With HSE06, we obtain for Ti<sub>7</sub>AlN<sub>2</sub> (Fm-3m) an E<sub>form</sub> of -0.9 eV/atom.
With HSE06+D3(BJ), we obtain for Ta<sub>4</sub>Se<sub>3</sub>S<sub>5</sub> (Cm) (Cm order with 50% unlike pairs) (remark: doubtful: it includes the strain energy of another functional's geometry) an E<sub>form</sub> of -1.1 eV/atom.
Calculations on HfSi<sub>3</sub>C<sub>4</sub> (Amm2) with revTPSS (remark: doubtful: it includes the strain energy of another functional's geometry) yield an E<sub>form</sub> of -0.1 eV/atom.
With HSE06, we obtain for LaLuCu<sub>2</sub>O<sub>4</sub> (P-3m1) an E<sub>form</sub> of -2.5 eV/atom.
Calculations on Cd2Be4Se3Te3 (P3m1) with rSCAN (remark: doubtful: it includes the strain energy of another functional's geometry) yield an E<sub>form</sub> of -0.6 eV/atom.
Calculations on Ni10AlGaAs2 (I4/mmm) with r2SCAN yield an E<sub>form</sub> of -0.3 eV/atom.
With r2SCAN, we obtain for Cd3Zn5S6Se2 (P3m1) an E<sub>form</sub> of -0.8 eV/atom.
Calculations on MnAu4Mg3 (I4/mmm) with MACE-MPA-0 (machine-learned potential) yield an E<sub>form</sub> of -0.5 eV/atom.
With MS2, we obtain for Sc<sub>2</sub>In<sub>3</sub>AlN<sub>6</sub> (P3m1) (remark: doubtful: it includes the strain energy of another functional's geometry) an E<sub>form</sub> of -0.7 eV/atom.
With HSE06, we obtain for SrSnZnSb2 (Cmc21) (remark: doubtful: it includes the strain energy of another functional's geometry) an E<sub>form</sub> of -0.5 eV/atom.
With MACE-MPA-0 (machine-learned potential), we obtain for MoIr5Si4 (P4/mmm) an E<sub>form</sub> of -0.4 eV/atom.
With r2SCAN, we obtain for BeAl2P2 (P63/mmc) an E<sub>form</sub> of -0.1 eV/atom.
Calculations on Ni2AuIn4 (R-3m) with r2SCAN yield an E<sub>form</sub> of -0.2 eV/atom.
Calculations on SrAu<sub>3</sub>Ga (P4/nmm) with GAM (remark: doubtful: it includes the strain energy of another functional's geometry) yield an E<sub>form</sub> of -0.3 eV/atom.
Calculations on YAgCuSn (F-43m) with r2SCAN yield an E<sub>form</sub> of -0.3 eV/atom.
Calculations on CsInBiH (P3m1) with r2SCAN+rVV10 yield an E<sub>form</sub> of -0.4 eV/atom.